Sb [Imma, no. 74], (010)-oriented surface / r2SCAN+D4 / electron work function 4.21 eV; vs observed: Sb (R-3m): work function 4.55 eV (polycrystal, preferred literature value)
Sr2Tc3O8 [Cmmm], (20-1) surface / r2SCAN / electron work function 3.60 eV
KLaVWO₆ [R3̄, no. 148], (0001)-oriented surface / r2SCAN / γ_surf 1.26 J/m2
MgZrCu₄ [F4̄3m, no. 216], (211)-oriented surface / r2SCAN / γ_surf 1.75 J/m2
Mn2VSi [Fm-3m] / r2SCAN / B0 255 GPa
Th₂OsTe [P6₃/mmc, no. 194] / r2SCAN+rVV10 / G-modulus 42 GPa / E-modulus 108 GPa
Sr₂AgHgSnSb [P3m1, no. 156], (011̄1)-oriented surface / r2SCAN+rVV10 / γ_surf 0.81 J/m2
YCu₅S₄ [Pna2₁, no. 33] / r2SCAN+rVV10 / calculated band-gap energy 1.42 eV
Zr₅W₉B₉ [Cmcm, no. 63], spin polarization neglected / r2SCAN / density ρ 12.54 g/cm^3 / energy of cohesion 7.35 eV per atom / total DOS at the Fermi energy 0.218 per eV per atom
Ba₅AuSb₃ [P6₃/mcm, no. 193], (0001)-oriented surface / r2SCAN / E_vac − E_VBM 2.84 eV
TbH₃ [Pmma, no. 51] / r2SCAN / atomic volume 8.8 A^3/atom
Fe3SbO6 [P-3] / r2SCAN+U+rVV10 / largest atomic magnetic moment 3.70 μ_B / Js 0.00 T / energy gain of the FM state over the most stable alternative spin configuration -137 meV per magnetic atom